DFT results

mBEEF gives Cs$_{2}$ScInTe$_{4}$ (C2) (remark: doubtful) a hole mass (harmonic mean over directions) of 1.408 m_e.